| Crystal | Symmetry | System | Method | Remark | Calculated band gap [eV] | measured |
|---|---|---|---|---|---|---|
| SrCaPb2Te4 | Imma, No. 74 | Imma atomic arrangement with 62% mixed pairs | GW (G0W0@PBEsol) | - | 1.60 | - |
| Hf6HgBi2 | P-62m, No. 189 | lattice parameters set to Hf6ZnBi2 values | r2SCAN | - | 0.00 | - |
| Cu2CoPbSe4 | I-42m | - | PBEsol | - | 0.00 | - |
| Ba2AgSbO6 | I4/m, No. 87 | uniaxial [001] strain of +2.4% | SCAN0 | - | 3.15 | - |
| Ga3Se2S | P3m1, No. 156 | at p = 3 GPa | LDA | - | 0.85 | - |
| ZrSe2 | R3m, No. 160 | - | r2SCAN | - | 0.20 | ZrSe2 (C6 (CdI2 type), P-3m1): optical gap = 1.2 eV (298 K) |
| Cs4Ag2AsSb | Amm2, No. 38 | - | HSE06 | - | 1.66 | - |
| LiP3O8 | C2/m, No. 12 | - | HSE06 | doubtful: it relaxed to a cell whose proportions differ from the given one's by over 8% | 6.93 | - |
| TaRuCuPt | Pmmm, No. 47 | - | WC+SOC | - | 0.00 | - |
| MnPd2Zn | Fm-3m, No. 225 | - | LDA (VWN) | - | 0.00 | - |
| Ca2TiGeO6 | I4/m, No. 87 | - | HSE06 | - | 4.65 | - |
| NpF3 | P63/m, No. 176 | - | HSE06 | - | 3.46 | - |